[GGA-PBEsol] CoZr₂Si₂ (space group C2/m), (010) slab, 3.8 Å thick layer: vacuum work function = 4.25 eV
[SevenNet-l3i5+D3(BJ) (machine-learned potential)] MgCa₄SrO₆ (space group C2/m): V/N = 13.6 Å³ per atom
[GGA-PBEsol] Ti₂Zr₂As₄Te₃Se (space group C2): V/N = 20.3 Å³ per atom
[WC] Ga₂Pd₂Ba₃ (space group Immm), (100) slab, 6.5 Å thick layer: computed band-gap energy = 0.00 eV